formula, case, method, lowest Hirshfeld spin population on one ethoxo ligand, highest Hirshfeld spin population on one ethoxo ligand
gaseous La(OH)(OEt)2⁺, "doublet, cation of: diethoxo(hydroxo)lanthanum", ωB97X-D3(BJ), 0.01, 0.97